Sb₃Te₇ (C2, #5) | r²SCAN+rVV10 | volume: 32.9 Å³ per atom
CrGa₄Ge (C2/m, #12) | r2SCAN meta-GGA | energy of formation: -0.03 eV per atom
HgNiO₃ (R3̄c, #167), double counting: following, bands: r2scan, kelvin: 600 | r²SCAN+DMFT at 600 K, paramagnetic | paramagnet's largest lasting local moment along one axis by DMFT: 0.00 μB | largest instantaneous local moment along one axis by DMFT: 1.21 μB
ZrZnBi₂ (Cmc2₁, #36) | r²SCAN+rVV10 | net moment: 0.00 μB per atom